Calculated properties

(10$\bar{1}$0)-oriented AgGdMg surface (space group P$\bar{6}$2m), 13.2-Å-thick slab by LDA (VWN) (remark: not the ground state) => calculated band gap 0.00 eV
CuNiScMg (space group F$\bar{4}$3m), neutral Mg-on-Cu antisite, 32-atom cell, μ$_i$ = μ$_i$(pure element) by GGA-PBEsol => formation energy 0.79 eV
TiZr$_3$O (space group Pm$\bar{3}$m) by r²SCAN => density of states within about 0.4 eV of the Fermi level 0.827 states/eV per atom
NbTi$_2$Ge$_2$ (space group P4/mbm) by DFT-LDA => density of states within about 0.2 eV of the Fermi level 0.514 states/eV per atom
PtCoZr$_4$ (space group I422) by GGA-PBEsol => formation energy -0.53 eV per atom
TiHfN (space group C2/m), neutral Ti-on-Hf antisite, simulation box of 36 atoms by HSE => density of states within about 0.4 eV of the Fermi level 0.483 states/eV per atom
Pt$_2$Hf$_2$Se$_5$Te$_3$ (space group Pm), neutral interstitial F, 24-atom cell, μ$_i$ = μ$_i$(pure element) by r2SCAN+D3(BJ)+SOC (remark: doubtful: it includes the strain energy of another functional's geometry) => formation energy -2.18 eV
Bi$_2$Si$_3$O$_9$ (space group P6$_3$/m), Re incorporated on the Si sublattice, 1-in-6 replacement by DD-RSH-CAM => calculated gap between filled and empty levels 3.977 eV, net spin moment of the cell 1 μB, largest spin moment on one atom 0.521 μB
(110)-oriented Ag$_4$CoSc$_5$ surface (space group P4/mmm), 4.6-Å-thick slab by PBEsol+SOC (remark: doubtful: it includes the strain energy of another functional's geometry) => surface energy 1.24 J/m²
WCo (space group R-3m), (10-10) surface, 5.4 Å film by r²SCAN => net magnetic moment 0.72 μB per atom
TaSi2C3 (space group Cm), neutral Si vacancy (site 2 of 4), 36-atom cell, from the pure elements by PET-OMat-S (machine-learned potential) => formation energy 2.92 eV
Mo$_2$W$_3$Nb (space group P4/mmm) by GGA-PBEsol => volume 15.8 Å³ per atom
Ta$_2$HfSe$_6$ (space group C2/m) by HSE06+D3(BJ) (remark: doubtful: it includes the strain energy of another functional's geometry) => formation energy -1.06 eV per atom
In5AlAs6 (space group P31m), neutral As vacancy (site 3 of 3), 36-atom cell by MS-PBEl => calculated widest gap near the Fermi level 0.400 eV, calculated gap between filled and empty levels 0.000 eV
rhombohedral nickel carbide, Cl incorporated on the C sublattice, dopant: Cl, 25% by GGA-PBEsol => density of states within about 0.4 eV of the Fermi level 0.666 states/eV per atom
GdCd3 (space group P63/mmc), (0001) surface, 4.9 Å film by GGA-PBEsol => mean distance to the nearest neighbour 3.033 Å, distance between the film's outermost nuclei 2.869 Å, shortest distance between two atoms 3.007 Å
Ni$_2$YLa$_2$B$_2$N$_3$ (space group I4/mmm), S incorporated on the N sublattice (next to 1 B), 1-in-15 replacement by GGA-PBEsol => substitution energy 1.25 eV
VAgF$_6$ (space group P4$_2$/mcm), neutral vanadium-on-Ag antisite, 32-atom cell, μ$_i$ = μ$_i$(pure element) by HSE (remark: doubtful: it includes the strain energy of another functional's geometry) => formation energy -6.74 eV
Pt$_2$K$_4$Te$_3$Se (space group Cm) by PBE0 => calculated band gap 2.35 eV
BaGeAs2 (space group I-42d) by HSE => formation energy -0.68 eV per atom
Al$_4$Ga$_4$P$_5$As$_3$ (space group Pmm2), neutral native As interstitial, 32-atom cell, μ$_i$ = μ$_i$(pure element) by HSE (remark: doubtful: it includes the strain energy of another functional's geometry) => formation energy 3.61 eV
TaTi2C3 (space group P-3m1), N substituting for C (next to 3 Ta and 3 Ti), 1 in 12 by HSE => density of states within about 0.4 eV of the Fermi level 0.204 states/eV per atom
BiAg$_3$Te$_4$ (space group C2/m), Sb incorporated on the Te sublattice (next to 4 Ag and 2 Bi), 1-in-12 replacement by MS-PBEl (remark: doubtful: it includes the strain energy of another functional's geometry) => substitution energy 0.43 eV
Mg4PdBi (space group C2/c), (001) surface, 7.9 Å film by TM (remark: doubtful: it includes the strain energy of another functional's geometry) => surface energy 0.98 J/m²
PdTi$_4$S$_8$ (space group I$\bar{4}$m2), neutral Pd-on-Ti antisite, simulation box of 26 atoms by GFN1-xTB (tight binding) => calculated gap between filled and empty levels 0.000 eV
(10$\bar{1}$0)-oriented Zn$_6$Nb$_2$Ti surface (space group P6/mmm), 18.9-Å-thick slab by GGA-PBEsol => work function 4.81 eV
niggliite (SnPt), W incorporated on the Pt sublattice, 1-in-16 replacement by GGA-PBEsol => density of states within about 0.4 eV of the Fermi level 0.413 states/eV per atom
(11$\bar{2}$0)-oriented Sn$_2$Pb$_3$Se$_2$Te$_3$ surface (space group R3m), 4.4-Å-thick slab by HSE => ionization potential 5.01 eV
NiCsI$_3$ (space group P6$_3$/mmc) by r2SCAN+rVV10 (remark: not the ground state) => largest spin moment on one atom 1.428 μB
BiNaK$_2$ (space group P6$_3$/mmc), neutral Na vacancy, 32-atom cell, μ$_i$ = μ$_i$(pure element) by PET-OMat-S (machine-learned potential) => formation energy 1.03 eV
ordered Hf$_{0.2}$Zr$_{0.8}$C (space group C2/m), neutral C vacancy (site 1 of 3), 30-atom cell, μ$_i$ = μ$_i$(pure element) by BEEF-vdW (remark: doubtful: it includes the strain energy of another functional's geometry) => formation energy 0.93 eV
Au$_5$Hf (space group C2/m), neutral Au vacancy (site 3 of 3), simulation box of 36 atoms by HSEsol => density of states within about 0.4 eV of the Fermi level 0.358 states/eV per atom